DFT results

matlockite-type europium(II) fluoride bromide was studied in DFT-r2SCAN, where its nearest neighbours (Eu–F) equals 2.51 Å and its nearest neighbours (Eu–Br) equals 3.19 Å.

Within DFT-r2SCAN, Na<sub>2</sub>LiVS<sub>4</sub> [Pmn2<sub>1</sub>] is found to have a nearest neighbours (V–S) of 2.14 Å, a nearest neighbours (Li–S) of 2.43 Å and a nearest neighbours (Na–S) of 2.84 Å.